Lu2S2BrI (Pmm2) / HSE06+D3(BJ) / theoretical electronic band gap: 3.39 eV
Sr3Ag2Mg2P4 (P-3m1), +1% biaxial strain in the (10-10) plane / hybrid DFT (HSE06) / theoretical electronic band gap: 0.78 eV
CoAl7 (P2/m) / WC / theoretical electronic band gap: 0.00 eV
MgCdTeS (Pm), shear strain of +1.8% between the [001] and [010] directions / GW (G0W0 from r2SCAN) / theoretical electronic band gap: 2.25 eV